Calculated properties

According to DFT (r2SCAN), SrMgAg2AlIn [C2/m] has an average nearest-neighbor distance around In (CN = 10) of 3.121 angstrom and an average nearest-neighbor distance around Al (CN = 10) of 3.032 angstrom. According to DFT (r2SCAN), Sr2Mg2Ag4Al3In [Cm] has an average nearest-neighbor distance around In (CN = 10) of 3.103 angstrom and an average nearest-neighbor distance around Al (CN = 10) of 3.029 angstrom.